According to transition-state theory on ωB97M-V//r²SCAN+rVV10, the reaction Si2H6(g) + H* → SiH3* + SiH4(g) (exchange with a surface group; the molecule's Si atom gives one of its own H atoms to the leaving group, and takes the surface's) at a surface Si atom on H-covered Si(001)-2×1, strained by −3.0% in its plane (lateral cell area of 2.22 nm²) (remark: not checked against measurements) has a log10 of the rate constant in s⁻¹ from the adsorbed state at 800 °C of 4.2 and a log10 of the rate constant in s⁻¹ from the adsorbed state at 1000 °C of 5.5.
According to transition-state theory on r²SCAN+rVV10, the reaction Hf-O-H* + HfCl4 → Hf-O-HfCl3* + HCl (next cycle's ligand exchange; following O-H* + HfCl4 → O-HfCl3* + HCl and then O-HfCl3* + H2O → O-HfCl2(OH)* + HCl and then O-HfCl2(OH)* + H2O → O-HfCl(OH)2* + HCl and then O-HfCl(OH)2* + H2O → O-Hf(OH)3* + HCl; the grafted Hf is bonded to one O and one OH of the surface) on α-cristobalite SiO2(101) terminated by 4.9 non-geminal single silanol groups per nm² (lateral cell area of 1.63 nm²) (remark: this method missed its lab check on barriers; a lower path may exist) has a log10 of the rate constant in s⁻¹ from the adsorbed state at 100 °C of -2.6, a log10 of the rate constant in s⁻¹ from the adsorbed state at 200 °C of 0.8, a log10 of the rate constant in s⁻¹ from the adsorbed state at 300 °C of 3.0 and a log10 of the rate constant in s⁻¹ from the adsorbed state at 400 °C of 4.5.